Calculated properties

[RPBE] TiSi [Cmmm], +3% biaxial strain in the (010) plane: N(E) within ~0.2 eV of EF = 0.539 states/eV per atom, average in-plane stress (σxx + σyy)/2 (tensile > 0) = 3.379 GPa
[LDA] ThSi [P63/mmc, hexagonal], -3% uniaxial strain along [0001] (remark: doubtful): N(E) within ~0.2 eV of EF = 0.447 states/eV per atom, total energy per atom referenced to zero strain = 17.67 meV per atom
[LDA (VWN)] VTaSe4 [P-6m2]: N(E) within ~0.2 eV of EF = 0.757 states/eV per atom, spin polarisation in the vicinity of the Fermi level = -18.78 %, largest local spin magnetic moment μ_spin = 0.649 μ_B
[GGA-PBEsol] Al3TaTi2 [Pmmm, orthorhombic]: N(E) within ~0.2 eV of EF = 0.648 states/eV per atom